DFT results

amorphous In₂O₃, In atom (neighbours O at 2.10, 2.19, 2.20 and 2.39 Å; H at 1.75 Å; nearest metal In at 3.41 Å; 1.75 Å from the defect) at an O vacancy with one H 2.8 Å away (charge -1; as H on metal; the missing O was bonded to 4 In; the metals nearest to the vacant site are In at 1.8 Å, In at 2.1 Å, In at 2.1 Å, In at 2.6 Å and In at 3.7 Å) | LAK ΔSCF on r²SCAN geometries (remark: not checked against measurements; a learned potential made the glass; it may ionize in a larger cell; metals trap two of the electrons, and in HSE06 such forms are almost never as stable as charge +1; without the cell's charged background, about 0.2 eV higher per unit of positive charge) | In 3d core-level shift (CLS) from the mean In binding energy in the pristine film: -0.07 eV
amorphous GaZnO_x (Ga/Zn = 5/1), hydroxyl's O at an O vacancy holding two H (charge +2) | LAK on r²SCAN geometries (remark: such values missed their lab check; a learned potential made the glass) | absolute value of C_Q(¹⁷O), averaged over 8 sites: 6.09 MHz | unsigned ¹⁷O QCC (C_Q), min. over 8 sites: 3.67 MHz | ¹⁷O C_Q magnitude (max of 8 sites): 7.86 MHz | ¹⁷O C_Q magnitude std. dev. (1σ, 8 sites): 1.27 MHz
an N dangling bond (backed by two Si and one Ga) with added F near the interface of Si3N4 on the polar faces of Al0.25Ga0.75N, 1.1 Å into the amorphous Si3N4 from interface 1, the metal face, (0001), of Al0.25Ga0.75N against Si3N4 | HSE06 (remark: one site in one model; a metastable level; the glass itself may hold the carrier; a lower structure may be missing; a nearby site is lower; a lower state of another sort isn't counted; the carrier is trapped on other atoms nearby; this method missed its lab check) | thermodynamic charge-state transition energy (+1/0) from the valence band top of Al₀.₂₅Ga₀.₇₅N: 0.87 eV
monoclinic (P21/c) HfO2 with Tb on 6.25% of the cation sites and compensating vacancies on 1.56% of the O sites, stress-free, one quasi-random Hf30Tb2O63 cell | LDA (remark: not checked against measurements) | relative energy (polar Pca2_1 phase = 0): -36.3 meV per formula unit
Cu (Fm3̄m, cubic), tungsten atoms randomly occupying copper lattice sites, 2.9 per 100 lattice sites | PBEsol | typical W–W NN distance: 3.96 Å | typical shortest W–Cu distance for each W atom: 2.55 Å | typical Cu–Cu NN distance: 2.51 Å
amorphous In-Ga oxide (In:Ga = 1:2), O atom (neighbours Ga at 1.84 Å (which has 4 O), Ga at 1.90 Å (4 O), In at 2.11 Å (5 O); 2.45 Å from the defect) at an O vacancy (charge +2; the missing O was bonded to 2 In and 2 Ga; nearest metals Ga at 2.3 Å, In at 2.4 Å, Ga at 2.4 Å, In at 2.4 Å and Ga at 3.3 Å) | r²SCAN (remark: not checked against measurements; a learned potential made the glass; without the cell's charged background, about 0.2 eV higher per unit of positive charge; with the core hole its sign may differ) | initial-state contribution to the O 1s binding energy shift from the average over O atoms in the defect-free film: 0.39 eV | initial-state O 1s core-level binding energy shift relative to the same atom in the defect-free structure: 0.85 eV
beta-Ga₂O₃ (C2/m, monoclinic), beryllium substituting for gallium, charge +1, spin 1, on the Ga site with 4 O at a mean 1.84 Å, about C1 symmetry, nucleus: O with 1 Be at 1.73 Å and 2 Ga at 1.93 to 2.13 Å, 2.67 Å from the atom with the most spin | PBEsol on HSE06 geometries (remark: a lower, rearranged state exists) | isotropic part of the ¹⁷O hyperfine tensor: -16.4 MHz | A_dip(¹⁷O) (A∥ = A_iso + 2A_dip): -42.5 MHz | oxygen-17 quadrupole coupling constant (QCC): -5.47 MHz | Voronoi spin population of the atom: 0.558 electrons
amorphous phase of In-Ga-Zn-O with 5:1:3 cation stoichiometry, O atom (of a hydroxyl; neighbours In at 2.21 Å (which has 6 O), In at 2.24 Å (5 O), In at 2.37 Å (6 O); H at 0.992 Å; 0.99 Å from the defect) at interstitial H (charge +1; as a hydroxyl; nearest metals Ga at 2.5 Å, In at 2.6 Å, In at 2.6 Å, In at 2.9 Å and In at 3.1 Å), 1 eV broadening, energy scale calibrated to ZnO's measured peak | r²SCAN with a full core hole (remark: not checked against measurements; a learned potential made the glass) | maximum cross-section σ_max of the 1st of 4 O K-edge absorption peaks: 0.94 Mb | O K-edge absorption cross section at the 2nd of 4 peaks: 1.08 Mb | σ_abs at the 3rd of 4 O K-edge peaks: 0.94 Mb | O K-edge absorption cross section at the 4th of 4 peaks: 0.41 Mb
unfunctionalized RuAl(110), ordered monolayer of the amine C4H11N (R-NH2 → RNH2*, R = butyl), 3.99 molecules per nm², 1 per cell | rev-vdW-DF2 (remark: this kind of calculation missed its lab check; r2SCAN+rVV10's magnetism here may be an artefact; such tilts were far too large) | tilt angle of the tails relative to the surface normal: 55 °
the reaction CH3CH2CH3* → CH3CH2CH2* + H* on Al-terminated NiAl(100) | optB88-vdW//rev-vdW-DF2 (remark: not checked against measurements) | surface reaction energy ΔE, each adsorbate in its own cell: -0.66 eV
interstitial H in amorphous In-Sn-Zn oxide (In:Sn:Zn = 4:1:1), 150-atom sample no. 1 | r²SCAN (remark: a learned potential made the glass; not checked against measurements; the RPA puts such levels lower in energy; the trap may ionise in a larger cell) | EC − ε(+1/-1) with each charge state at its lowest-energy site: -0.99 eV
sphalerite-type AlN with Ca and Ge occupying 25% and 25% of the cation sublattice, respectively, stress-free, one quasi-random Al24Ca12Ge12N48 cell | r²SCAN (remark: not checked against measurements) | lattice parameter a: 4.602 Å
the first transition state in the aqueous cleavage of the Si-Si bond of SiH2-Si on an edge of a ten-atom cage cut from silicon and capped with H, as on a (100) face (a cluster model of silicon) by water (helped by H3PO4), 3 further explicit waters, etchant at 1 mol/L, direct path with no adduct; at this point: Si-O forms, Si-Si breaks and 2 H transfers | ωB97M-V/SMD//B3LYP-D4 | Wiberg index of the scissile Si–Si bond to the leaving group: 0.45 | IAO charge on the central Si atom: 0.68 e | IAO charge on the leaving Si: -0.28 e | forming-bond Si–O Wiberg index: 0.50
clean GaN(101̄0) surface, reaction GeH4(g) → GeH3* + H* (dissociative adsorption; GeH3 goes to the N atom and H to the Ga atom) at two top atoms that face each other across a trough (bare Ga and bare N), 1.32 nm² cell | RPBE//r²SCAN+rVV10 (remark: not checked against measurements) | reactant adsorption energy (negative if bound): 0.03 eV | reaction energy from separated reactants to product: -0.53 eV | energy of the product at the best site found, relative to the separated reactants: -1.20 eV
the reaction SiHCl3* → SiHCl2* + Cl* on Si-terminated PtSi(011) (axes b < a < c) precovered with 15.8 Si per nm², 1.58 nm² cell | harmonic transition-state theory on r²SCAN+rVV10//rev-vdW-DF2 (remark: the same calculation in rev-vdW-DF2 missed its lab check on clean surfaces' barriers; the surface itself rearranges; the layer rearranges into a lower form than its reference; the layer rearranges into a higher form than its reference, and a lower one may exist; the search may have missed a lower arrangement of the layer; the saddle is mainly another motion than the bond's breaking) | lg(k_rev/s⁻¹) at 300 °C, site-normalised, unit coverages: -0.9
3C-SiC, V_Si-mediated P_Si diffusion, path: the lowest for long-range travel, charge 0 | r²SCAN (remark: not checked against measurements) | diffusion barrier: 4.48 eV
ZB GaAs, defect pair of an arsenic vacancy and silicon substituting for arsenic, charge 0, C1 symmetry, local vibrational mode: the 3rd highest of 3, mainly a stretch of Ga-Si | r²SCAN | harmonic wavenumber ν̃: 350 cm^-1 | ω_harm (64-site cell, 1 k-point): 350 cm^-1 | harmonic vibrational frequency with silicon-30 substituted for the defect's silicon-28 atom: 341 cm^-1
amorphous Ru45Ta30N25, melt-quenched, atoms at rest | r²SCAN + Kubo-Greenwood on PBEsol geometries (remark: this method missed its lab check on glasses; a learned potential made the glass) | ρ0: 190 μΩ cm
short-circuited Mo(110)/Pca2_1-HfO₂(001)/Mo(110) heterostructure, 8 cation planes thick, bcc Mo strained to fit the film, abrupt single-domain model, polarization counted from cubic fluorite, with 1/2 O added for each outermost cation at its top interface, polarized away from the top interface | PBEsol on r²SCAN+rVV10 geometries (remark: not checked against measurements) | Δ(E_CBM − EF) at the top interface relative to the stoichiometric termination: -0.15 eV
amorphous In-Zn oxide (In:Zn = 5:1), In atom (bonded to 6 O; 3.24 Å from the defect) at an O vacancy holding one H (charge +1; as H on metal; the missing O was bonded to 1 In and 2 Zn; nearest metals Zn at 1.8 Å, Zn at 1.9 Å, In at 2.0 Å, In at 3.2 Å and In at 3.7 Å) | r²SCAN (remark: such values missed their lab check, which had only other elements; a learned potential made the glass) | quadrupole coupling constant C_Q of ¹¹⁵In: -217 MHz | electric-field-gradient (EFG) asymmetry η: 0.74
clean (101̄0) surface of wurtzite ZnO, C atom (in C2H3O2; bonded to 3 H and C) of reacted acetic acid (split into C2H3O2 (on Zn) and H (on O)), coverage 0.75 per nm² | HSE06 ΔSCF on r²SCAN+rVV10 geometries (remark: not checked against measurements; other products may be lower) | C 1s BE shift (reference: C attached to C and 3 H in AcOH vapor): -1.16 eV
a-InGaZnO₄ at a low density of 5.53 g/cm³, O atom (neighbours Ga at 1.82 Å (which has 4 O), Ga at 1.84 Å (4 O), Zn at 1.97 Å (3 O); 2.66 Å from the defect) at an O vacancy (charge 0; the missing O was bonded to 2 Ga and 2 Zn; nearest metals Ga at 1.2 Å, Zn at 1.8 Å, Zn at 1.9 Å, Ga at 2.6 Å and Ga at 2.9 Å), 1 eV broadening, energy scale calibrated to ZnO's measured peak | LAK with a full core hole on r²SCAN geometries (remark: not checked against measurements; a learned potential made the glass) | maximum cross-section σ_max of the 1st of 2 O K-edge absorption peaks: 0.90 Mb | O K-edge absorption cross section at the 2nd of 2 peaks: 1.24 Mb
hydroxylated α-Al2O3(0001), with 15.3 bridging OH per nm², reaction O-H* + (O)2MoCl3* → (O)3MoCl2* + HCl (later ligand exchange; following O-H* + MoCl5 → O-MoCl4* + HCl and then O-H* + O-MoCl4* → (O)2MoCl3* + HCl; the grafted Mo is bonded to two O and one OH of the surface), 1.37 nm² cell | transition-state theory on HSE06-D3(BJ)//r²SCAN+rVV10 (remark: r2SCAN+rVV10 missed its lab check on barriers; a higher saddle may lie on the way; the products lie above the transition state) | log k (base 10, s⁻¹), 100 °C: 5.4 | log k (base 10, s⁻¹), 200 °C: 6.9 | log k (base 10, s⁻¹), 300 °C: 7.8 | log k (base 10, s⁻¹), 400 °C: 8.5
amorphous SiO2 with 4.1 OH per nm², band of the umbrella of CH3 bonded to N (one mode per cell) at the reacting site after the step (O)2Hf(NEtMe)2* + H2O → (O)2Hf(NEtMe)(OH)* + HNEtMe (earlier: Hf(NEtMe)4 binds at O-H and loses NEtMe as HNEtMe, then the grafted group loses NEtMe as HNEtMe to another O-H), 1.5 nm² cell | r²SCAN+rVV10 (remark: such values missed their lab check in r2SCAN+rVV10; one small patch, and a learned potential made the glass; the product may have lower forms) | band position (harmonic approximation): 1438 cm^-1
Ti substituting for W at the (103)[010] symmetric tilt grain boundary in C11b WSi2, one solute atom per 1.00 nm² | RPBE (remark: not checked against measurements) | solute-induced change in the work of separation per solute atom in the Rice-Wang model, lowest-energy site on either fracture surface (negative = embrittling): -0.65 eV
Ta(NtBu)(NEt2)3 adsorbed on fluorinated bixbyite Y2O3(111), with 3.1 bridging F per nm², coverage 0.52 per nm², intact | rev-vdW-DF2//r²SCAN+rVV10 (remark: not checked against measurements; a bond of the surface opens) | adsorbate binding energy Eb (more negative = stronger binding): -1.29 eV
MoCl5 adsorbed on Mo(321) precovered with 5.4 Si per nm², 1.11 nm² cell | r²SCAN+rVV10//rev-vdW-DF2 (remark: the same calculation in rev-vdW-DF2 missed its lab check on clean surfaces; an adsorbed state may be short-lived; it may split as it lands; the clean surface was searched harder than the layer) | adsorption energy relative to that on the clean surface (positive = destabilized): 3.10 eV
MgO (Fm-3m), N on O's site next to Ti on Mg's site, charge +2, spin 1/2, about C2v symmetry, nucleus: N with 1 Ti at 2.00 Å and 5 Mg at 2.18 to 2.25 Å, part of the defect and with the most spin | HSE06 | ¹⁴N isotropic hyperfine coupling constant: 12.9 MHz | nitrogen-14 anisotropic hyperfine parameter (A∥ − a)/2: 34.2 MHz | e²Qq/h (¹⁴N): 6.19 MHz | EFG asymmetry (Vxx − Vyy)/Vzz: 0.05 | Voronoi spin population of the atom: 0.756 electrons | integrated s spin density inside the atomic PAW sphere: 0.015 electrons
solid Ga2(C12H27O4Si)2(Me)4 (C12H27O4Si has SMILES CC(C)(C)O[Si]([O-])(OC(C)(C)C)OC(C)(C)C), molecular crystal, space group Pnn2, 2 formula units per primitive cell, hypothetical packing copied from the Al analogue | rev-vdW-DF2 | average gallium–oxygen bond length: 2.004 Å | average gallium–carbon bond length: 1.970 Å | minimum intermolecular C–H distance: 2.72 Å | shortest intermolecular H···H distance: 2.23 Å | shortest intermolecular C···C distance: 3.71 Å
Si2CN4 (Aea2), Nb on C's site | r²SCAN with HSE06 band edges (remark: this method missed its lab check) | highest stable charge state: 2 e
zinc-blende AlAs (F-43m), C on As's site next to Te on As's site, charge 0, Cs symmetry, local vibrational mode: the 7th highest of 13 found about its light atoms, mostly of atoms other than the defect's C, in a phonon gap | r²SCAN (remark: its lab check passed, but had no case like this; further local modes may be missing) | harmonic wavenumber ν̃: 312 cm^-1
A-type La₂O₃, defect pair of a lanthanum vacancy and yttrium substituting for lanthanum, charge -3, atom: Y with 5 O at 2.19 to 2.50 Å, part of the defect | r²SCAN | ground-state Bader charge of Y: 2.15 e